Calculated properties

Ag2GeTe2Se (Cmc21) | r2SCAN | volume: 29 Å³ per atom
Na₃Sn (No. 139) | r2SCAN | net moment: 0.0 μB per atom
indium titanate (No. 62), spin-restricted | r2SCAN | density: 6.23 g/cm³ | cohesive energy: 5.36 eV/atom [measured: In2TiO5 (Pnma): density 6.25 g/cm³ (measured density)]
Y₃InO₆ (No. 148) | fully quasi-harmonic phonons in HSE06 (with r2SCAN's k-mesh correction) | mean linear thermal expansion at 300 K in the full quasi-harmonic approximation by HSE06: 6.6 10⁻⁶/K
Li₂EuSiSe₄ (No. 121) | r2SCAN | free path beyond which half of the heat is carried at 300 K by the Boltzmann equation in r2SCAN: 17.7 nm | share of the heat-carrying phonons' scattering that is by four-phonon collisions at 300 K by the Boltzmann equation in r2SCAN: 9.5 %
In₂O(PO₄) (No. 2) | r2SCAN | lattice thermal conductivity in its best direction at 300 K by the Boltzmann equation in r2SCAN: 4.92 W/(m K)
Y₂Co₅B₄ (No. 69) | r2SCAN+DMFT at 600 K with a fixed double counting, paramagnetic, from the conductivity under 0.5 eV | plasma energy of the conductivity under 0.5 eV by DMFT: 3.28 eV
InNbO4 (P2/c) | r2SCAN+rVV10 | density: 6.27 g/cm³ | energy above competing phases: -58 meV/atom | cohesive energy: 6.03 eV/atom